In2GeCl2Br2 in Immm by HSE06 -> computed band gap 2.46 eV
Co2ZrBa in P4/mmm by r2SCAN -> density 6.874 g/cm3, mean nearest-neighbour distance 2.864 Å, a-axis lattice constant 3.361 Å, lattice constant c 7.409 Å, average Ba-site bond length (14 nearest neighbors) 3.403 Å
Ca2FeWO6 in Fm-3m by PBEsol+SOC -> total magnetic moment per atom 0.40 μB per atom
γ′-AlPt3 by PBEsol -> cell volume per atom 14.5 Å^3/atom